* vacancy-ordered double perovskite Cs2SnBr6 (space group Fm-3m), gap: HSE06, wavelength: 589, thickness: 500: r2SCAN+rVV10 calculated Kane energy of the transition across the least direct gap 0.00 eV
* tricalcium tellurate (space group P2₁/c, No. 14), gap: HSE06, wavelength: 589, thickness: 500: r2SCAN calculated Kane energy of the transition across the least direct gap 0.00 eV
* gallium(III) arsenate (space group P4̄2₁m, No. 113), gap: HSE06, wavelength: 589, thickness: 500: r2SCAN+rVV10 calculated Kane energy of the transition across the least direct gap 0.00 eV
* TaS₂Cl₂ (space group C2/m, No. 12), gap: HSE06, wavelength: 589, thickness: 500: r2SCAN+rVV10 calculated Kane energy of the transition across the least direct gap 0.04 eV